LiLuRhSb (F-43m, No. 216) (at the lattice parameters of LiScRhSb) was studied in r2SCAN, where its hole effective mass m_h* harmonically averaged over directions equals 0.262 m0, its shear modulus (VRH average) equals 70.14 GPa, its Young's modulus (Voigt–Reuss–Hill average) equals 180.8 GPa, its C11 equals 204.8 GPa and its C12 equals 111.4 GPa.

Ag3AuS2 (R32) was studied in r2SCAN, where its hole effective mass m_h* harmonically averaged over directions equals 0.886 m0, its shear modulus (VRH average) equals 4.99 GPa, its Young's modulus (Voigt–Reuss–Hill average) equals 14.48 GPa, its C11 equals 65.78 GPa and its C12 equals 50.85 GPa.

Within r2SCAN, Na2ScBiSe2S2 (P2/m, No. 10) ((001)-plane biaxial strain: +1.5%) is found to have a hole effective mass m_h* harmonically averaged over directions of 0.439 m0, a median energy of optical excitations of 4.516 eV, an E(ε) − E(0) of 3.561 meV/atom and an average in-plane normal stress (+ tensile, − compressive) of 1.592 GPa.

LiZnCdGaSe4 (I-4, No. 82) was studied in mTASK, where its hole effective mass m_h* harmonically averaged over directions equals 0.471 m0.

Within HSE06, NaLiV2Se3S (C2/m, No. 12) (ε_biax = +3% in the (001) plane, all other strains zero) (remark: doubtful) is found to have a hole effective mass m_h* harmonically averaged over directions of 1.228 m0.

CaGa4O7 (C2/c) (+1% uniaxial strain along [010]) was studied in GLLB-SC (remark: doubtful), where its hole effective mass m_h* harmonically averaged over directions equals 2.115 m0.

Within PBEsol, Cs2SnF2I4 (I4/mmm, No. 139) (remark: doubtful) is found to have a hole effective mass m_h* harmonically averaged over directions of 0.832 m0.

MoAlF6 (Fm-3m, No. 225) was studied in PBEsol (remark: doubtful), where its hole effective mass m_h* harmonically averaged over directions equals 4.414 m0.

Within MGGAC, CuBi3O6 (P2/m) (remark: doubtful) is found to have a hole effective mass m_h* harmonically averaged over directions of 1.750 m0.

Within PBEsol, HfZr2Pt4As4 (I-42m) (remark: doubtful: the gap is so narrow that the bands may be inverted) is found to have a hole effective mass m_h* harmonically averaged over directions of 0.216 m0.

Within r2SCAN, Cs2SnF2Br2Cl2 (Fmmm, No. 69) (remark: doubtful) is found to have a hole effective mass m_h* harmonically averaged over directions of 1.328 m0.

Within r2SCAN, C4H5N3O2 (P1, No. 1) is found to have a hole effective mass m_h* harmonically averaged over directions of 1.721 m0.